HSE06 gives the W_Hf–Si_Hf pair in monoclinic HfO2 [P21/c, no. 14] (charge -1, spin 1/2, about C1 symmetry, nucleus: O with 1 Si at 1.68 Å and 2 Hf at 2.10 to 2.18 Å, 3.75 Å from the atom with the most spin) (remark: may be spin-contaminated) a ¹⁷O A-tensor eigenvalue of smallest magnitude of 35.9 MHz, an intermediate-magnitude principal value of the ¹⁷O hyperfine tensor of 36.8 MHz, a principal component of A(¹⁷O) with the largest absolute value of 63.1 MHz and an A_iso^core(¹⁷O) of -6.16 MHz.
HSE06 gives the Y_Al–La_Al pair in alpha-Al2O3 (charge -1, spin 1/2, about C1 symmetry, nucleus: O with 2 Al at 1.78 to 1.93 Å, 1 Y at 2.08 Å and 1 La at 2.34 Å, 2.08 Å from the atom with the most spin) a ¹⁷O A-tensor eigenvalue of smallest magnitude of 2.83 MHz, an intermediate-magnitude principal value of the ¹⁷O hyperfine tensor of 3.76 MHz, a principal component of A(¹⁷O) with the largest absolute value of -6.86 MHz and an A_iso^core(¹⁷O) of 1.16 MHz.
HSE06 gives the Ti_Hf–La_Zr pair in ordered Hf0.5Zr0.5O2 [Pc, no. 7] (polar orthorhombic phase, Hf and Zr in alternate (001) planes, charge 0, spin 1/2, about C1 symmetry, nucleus: O with 2 Zr at 2.04 to 2.17 Å and 1 Hf at 2.13 Å, 2.71 Å from the atom with the most spin) (remark: a lower, rearranged state exists) a ¹⁷O A-tensor eigenvalue of smallest magnitude of 1.06 MHz, an intermediate-magnitude principal value of the ¹⁷O hyperfine tensor of 1.14 MHz, a principal component of A(¹⁷O) with the largest absolute value of -8.92 MHz and an A_iso^core(¹⁷O) of 2.63 MHz.
HSE06 predicts that Pt_Ti in antiferrodistortive SrTiO3 (charge -1, spin 1/2, about C1 symmetry, nucleus: O with 1 Ti at 1.92 Å, 1 Pt at 2.00 Å and 4 Sr at 2.63 to 2.90 Å, 2.0 Å from the atom with the most spin) (remark: some of the distortion may be the host's own) has a ¹⁷O A-tensor eigenvalue of smallest magnitude of -10.9 MHz, an intermediate-magnitude principal value of the ¹⁷O hyperfine tensor of -11.0 MHz, a principal component of A(¹⁷O) with the largest absolute value of -17.6 MHz and an A_iso^core(¹⁷O) of 1.26 MHz.
HSE06 gives Cl on O's site next to La on Zr's site in monoclinic ZrO2 [P21/c] (charge -1, spin 1/2, on the O site with 3 Zr at a mean 2.09 Å, about C1 symmetry, nucleus: O with 4 Zr at 2.11 to 2.38 Å, 2.13 Å from the atom with the most spin) a ¹⁷O A-tensor eigenvalue of smallest magnitude of 6.69 MHz, an intermediate-magnitude principal value of the ¹⁷O hyperfine tensor of -9.55 MHz, a principal component of A(¹⁷O) with the largest absolute value of 10.1 MHz and an A_iso^core(¹⁷O) of 2.15 MHz.
HSE06 predicts that Rh_Ti in rutile TiO2 (charge +2, spin 3/2, about C2 symmetry, nucleus: O with 1 Rh at 1.97 Å and 2 Ti at 1.97 to 1.98 Å, 1.97 Å from the atom with the most spin, mean of 2 alike) (remark: the ground state is unsure) has a ¹⁷O A-tensor eigenvalue of smallest magnitude of 0.03 MHz, an intermediate-magnitude principal value of the ¹⁷O hyperfine tensor of 2.25 MHz, a principal component of A(¹⁷O) with the largest absolute value of -3.39 MHz and an A_iso^core(¹⁷O) of 0.93 MHz.
HSE06 predicts that the S_O–Ga_Si pair in low quartz (SiO2) (charge +2, spin 1/2, about C1 symmetry, nucleus: O with 2 Si at 1.60 to 1.64 Å, 2.99 Å from the atom with the most spin) has a ¹⁷O A-tensor eigenvalue of smallest magnitude of -8.13 MHz, an intermediate-magnitude principal value of the ¹⁷O hyperfine tensor of -8.25 MHz, a principal component of A(¹⁷O) with the largest absolute value of -14.3 MHz and an A_iso^core(¹⁷O) of 1.19 MHz.
HSE06 predicts that Mn on Y's site in cubic Y2O3 [Ia-3] (charge -1, spin 5/2, on the Y site with 6 O at a mean 2.28 Å, about S6 symmetry, nucleus: O with 3 Y at 2.22 to 2.29 Å and 1 Mn at 2.30 Å, 2.3 Å from the atom with the most spin, mean of 6 alike) has a ¹⁷O A-tensor eigenvalue of smallest magnitude of -4.64 MHz, an intermediate-magnitude principal value of the ¹⁷O hyperfine tensor of -4.74 MHz, a principal component of A(¹⁷O) with the largest absolute value of -7.24 MHz and an A_iso^core(¹⁷O) of 0.66 MHz.
HSE06 predicts that Li on Ga's site next to S on O's site in β-Ga2O3 [C2/m] (charge +1, spin 1/2, on the Ga site with 4 O at a mean 1.84 Å and the O site with 3 Ga at a mean 1.91 Å, about C1 symmetry, nucleus: O with 3 Ga at 1.84 to 1.97 Å, 2.78 Å from the atom with the most spin) (remark: this charge is never the stable one) has a ¹⁷O A-tensor eigenvalue of smallest magnitude of -21.3 MHz, an intermediate-magnitude principal value of the ¹⁷O hyperfine tensor of -21.7 MHz, a principal component of A(¹⁷O) with the largest absolute value of -59.1 MHz and an A_iso^core(¹⁷O) of 10.2 MHz.
HSE06 gives the S_O–S_O pair in wurtzite ZnO (charge +1, spin 1/2, about Cs symmetry, nucleus: O with 4 Zn at 1.94 to 1.98 Å, 3.33 Å from the atom with the most spin, mean of 2 alike) (remark: this charge is never the stable one) a ¹⁷O A-tensor eigenvalue of smallest magnitude of 0.11 MHz, an intermediate-magnitude principal value of the ¹⁷O hyperfine tensor of 0.19 MHz, a principal component of A(¹⁷O) with the largest absolute value of -3.82 MHz and an A_iso^core(¹⁷O) of 1.03 MHz.
HSE06 gives the v_Hf–P_Si pair in HfSiO4 [I41/amd, no. 141] (charge 0, spin 1/2, about C1 symmetry, nucleus: O with 1 Si at 1.70 Å and 1 Hf at 2.36 Å, with the most spin) (remark: this charge is never the stable one) a ¹⁷O A-tensor eigenvalue of smallest magnitude of 89.5 MHz, an intermediate-magnitude principal value of the ¹⁷O hyperfine tensor of 92.8 MHz, a principal component of A(¹⁷O) with the largest absolute value of -301 MHz and an A_iso^core(¹⁷O) of 110 MHz.
HSE06 gives Mo on Ge's site in rutile GeO2 [P42/mnm] (charge +1, spin 1/2, about D2h symmetry, nucleus: O with 2 Ge at 1.89 to 1.94 Å and 1 Mo at 1.94 Å, 1.94 Å from the atom with the most spin, mean of 4 alike) a ¹⁷O A-tensor eigenvalue of smallest magnitude of -1.85 MHz, an intermediate-magnitude principal value of the ¹⁷O hyperfine tensor of 5.92 MHz, a principal component of A(¹⁷O) with the largest absolute value of 11.2 MHz and an A_iso^core(¹⁷O) of -1.15 MHz.